Simulation summary

gallium(III) nitride, Pd_Ga defect, neutral charge state, spin moment 3 μ_B, orientationally averaged | PBEsol (partly with r2SCAN force constants) + T-matrix and Boltzmann transport (remark: the same calculation in r2SCAN missed its lab check; leaves out scattering by the defect's spin or reorientation) | threshold defect concentration (10% decrease in lattice thermal conductivity κ_lat, 300 K): 6.2e+18 cm^-3 | threshold defect concentration (50% decrease in lattice thermal conductivity κ_lat, 300 K): 1.1e+20 cm^-3
cubic boron monoarsenide, Wᵢ defect, charge state q = 0 | r2SCAN + T-matrix and Boltzmann transport (remark: this method missed its lab check; rough, as a distortion around the defect is nearly unstable) | threshold defect concentration (10% decrease in lattice thermal conductivity κ_lat, 300 K): 1.9e+17 cm^-3 | threshold defect concentration (50% decrease in lattice thermal conductivity κ_lat, 300 K): 2e+18 cm^-3
rutile SnO2 (P42/mnm), Mn on Sn's site, neutral, 3 unpaired electrons, averaged over directions | PBEsol (partly with r2SCAN force constants) + T-matrix and Boltzmann transport (remark: the same calculation in r2SCAN missed its lab check; leaves out scattering by the defect's spin or reorientation) | threshold defect concentration (10% decrease in lattice thermal conductivity κ_lat, 300 K): 6.8e+19 cm^-3
beta-gallia, W_Ga defect, Ga octahedral site, q=+2, 1 unpaired e⁻, no phonon scattering by free carriers, average over directions | r2SCAN + T-matrix and Boltzmann transport (remark: this method missed its lab check on dopants that give free carriers; the defect's scattering is probably a little low; leaves out scattering by the defect's spin or reorientation) | threshold defect concentration (10% decrease in lattice thermal conductivity κ_lat, 300 K): 3e+19 cm^-3 | threshold defect concentration (50% decrease in lattice thermal conductivity κ_lat, 300 K): 5.4e+20 cm^-3
BN (F-43m), interstitial Fe, charge -1, 1 unpaired electron, no free-carrier scattering | r2SCAN + T-matrix and Boltzmann transport (remark: this method missed its lab check on dopants that give free carriers; the defect's scattering is probably a little low; leaves out scattering by the defect's spin or reorientation; may not be converged in the phonon mesh) | threshold defect concentration (10% decrease in lattice thermal conductivity κ_lat, 300 K): 2e+18 cm^-3 | threshold defect concentration (50% decrease in lattice thermal conductivity κ_lat, 300 K): 2.8e+19 cm^-3
C (Fd-3m), Cr on C's site, charge +1, 1 unpaired electron, no free-carrier scattering | r2SCAN + T-matrix and Boltzmann transport (remark: this method missed its lab check on dopants that give free carriers; leaves out scattering by the defect's spin or reorientation; rough, as its electronic state depends on the k-points; sensitive to a small gap between the defect's levels) | threshold defect concentration (10% decrease in lattice thermal conductivity κ_lat, 300 K): 1e+18 cm^-3 | threshold defect concentration (50% decrease in lattice thermal conductivity κ_lat, 300 K): 1.6e+19 cm^-3
m-zirconium oxide, Feᵢ defect, orientation-averaged, defect charge +3, spin moment 3 μ_B, neglecting scattering by free electrons and holes | r2SCAN + T-matrix and Boltzmann transport (remark: this method missed its lab check on dopants that give free carriers; the defect's scattering is probably a little low; leaves out scattering by the defect's spin or reorientation; the host's anharmonic force constants fit less well than usual) | threshold defect concentration (10% decrease in lattice thermal conductivity κ_lat, 300 K): 4.3e+19 cm^-3 | threshold defect concentration (50% decrease in lattice thermal conductivity κ_lat, 300 K): 6.6e+20 cm^-3
4H-carborundum, Y_Si defect, 4H, Si(k) site, neutral charge state, 1 unpaired electron, directionally averaged | r2SCAN + T-matrix and Boltzmann transport (remark: this method missed its lab check; leaves out scattering by the defect's spin or reorientation; rough, as its electronic state depends on the k-points) | threshold defect concentration (10% decrease in lattice thermal conductivity κ_lat, 300 K): 1.4e+18 cm^-3 | threshold defect concentration (50% decrease in lattice thermal conductivity κ_lat, 300 K): 3.2e+19 cm^-3